Calculated properties

r²SCAN with HSE06 band edges run on Cu2InGaS4 [I-4], N on S's site, in the growth that favours it most finished: formation energy (EF = Eg/2) = 2.17 eV